## bismuth vanadium sulfide (BiVS4) (P-6m2, hexagonal), Pb(Bi) defect, substituted fraction x = 1/4
DFT (LDA) results
remark: doubtful: it includes the strain energy of another functional's geometry
ΔE_sub: -0.4 eV

## strontium copper nickel arsenide (SrCuNiAs2) (I-4m2, tetragonal), (100) facet, 4.1 Å thick film
DFT-PBEsol results
E_surf: 0.9 J/m²

## CrB-type CaSi, (001) facet, 5.8 Å thick film
DFT-PBE results
WF: 3.5 eV

## ordered AlP0.2As0.6Sb0.2 (R3m, rhombohedral), (11-20) facet, 8.1 Å thick film
revTPSS results
valence band maximum below the vacuum level: 5.2 eV

## RhCo3Ni (Imm2)
DFT-PBE results
remark: doubtful: it includes the strain energy of another functional's geometry
alloy formation enthalpy from the Immm parent compounds RhCo4 and RhNi4: -6.618 meV atom⁻¹

## yttrium aluminum oxide (YAlO3) (R-3c, rhombohedral)
DFT (LDA) results
largest normal-mode wavenumber at the simulation cell's Brillouin-zone center: 786.3 cm^-1

## wolframite InNbO4, (001) facet, 7.8 Å thick film
DFT-PBE results
electron affinity (EA): 4.1 eV

## GeSiO4 (Cmmm), (010) surface, 15.3 Å film
DFT-PBEsol results
mean nearest-neighbour distance: 1.801 Å
distance between the top and bottom atomic planes of the slab: 14.63 Å
minimum distance between any two atoms: 1.700 Å

## silver rhenium technetium oxide (Ag2ReTcO8) (I-4, tetragonal), neutral V(O) defect (next to 1 Tc), 24-site supercell, all Δμ = 0 relative to the elemental phases
MACE-MPA-0 (machine-learned potential) results
formation enthalpy: 3.3 eV

## hafnium oxide (HfO2) (P42/nmc, tetragonal), (100) facet, 3.6 Å thick film
DFT (r2SCAN) results
valence band maximum below the vacuum level: 6.4 eV

## BiSbSTe2 (Pm, monoclinic)
DFT-PBEsol results
ΘD (elastic): 170.9 K

## Mo (Im-3m), (111) surface, 5.4 Å film
DFT-PBEsol results
mean nearest-neighbour distance: 2.509 Å
distance between the top and bottom atomic planes of the slab: 3.939 Å
minimum distance between any two atoms: 2.484 Å

## diamond cubic Si (Fd-3m), (111) surface, 15.7 Å film, hydrogen-capped
rSCAN results
remark: doubtful: it includes the strain energy of another functional's geometry
E_surf with the bulk solid and H2 molecules as reference states: 0.101 J/m²

## nickeline (NiAs) (P63/mmc, hexagonal), (11-20) facet, 7.3 Å thick film
DFT-PBEsol results
WF: 5.0 eV

## HfZrTiN3 (P3m1)
WC results
N(E) within ~0.4 eV of EF: 0.345 states/eV per atom

## In2AlNP2 (P3m1, trigonal)
hybrid DFT (HSE06) results
calculated E_gap (HOMO-LUMO): 0.154 eV

## Bi3SbTe6, neutral V(Te) defect (site 5 of 6) in a sheet, 20-site supercell, all Δμ = 0 relative to the elemental phases
PBEsol+D3(BJ) results
remark: doubtful: it includes the strain energy of another functional's geometry
formation enthalpy: 1.4 eV

## HfSiC2 (P3m1)
DFT-PBEsol results
remark: doubtful
average high-frequency dielectric constant: 11.70
polarization-averaged long-wavelength refractive index: 3.421

## cadmium indium tin oxide (CdIn2SnO6) (P-3m1, trigonal), Hg(In) defect, doped with 12.5% mercury
r2SCAN+rVV10 results
remark: doubtful: the run may have ended in a false, metastable or unconverged electronic or spin state
net magnetic moment of the simulation cell (spin only): 0.000 Bohr magnetons
maximum local spin moment: 0.000 Bohr magnetons

## ordered In0.5Al0.5P0.5As0.5 (P3m1, trigonal), (11-20) facet, 4.1 Å thick film
rev-vdW-DF2 results
remark: doubtful: it includes the strain energy of another functional's geometry
E_surf: 0.6 J/m²

## polar LiOsO3, (11-20) facet, 7.6 Å thick film
DFT-PBEsol results
mean nearest-neighbour distance: 1.870 Å
distance between the top and bottom atomic planes of the slab: 7.752 Å
minimum distance between any two atoms: 1.749 Å

## ZrGeSi4N8 (Pm, monoclinic)
DFT-PBE results
mean interatomic distance between germanium and its 4 nearest neighbouring atoms: 1.842 Å
mean interatomic distance between zirconium and its 4 nearest neighbouring atoms: 2.001 Å

## titanium selenide (TiSe) (Pnma, orthorhombic), neutral Ti(Se) defect, in the selenium-rich limit, using a cell of 32 atoms
DFT (r2SCAN) results
remark: doubtful: it includes the strain energy of another functional's geometry
formation enthalpy: 7.8 eV

## Ni-Zn-Ga compound Ni2ZnGa (P4/mmm, tetragonal), (110) facet, 4.0 Å thick film
DFT (r2SCAN) results
N(E) within ~0.2 eV of EF: 0.644 states/eV per atom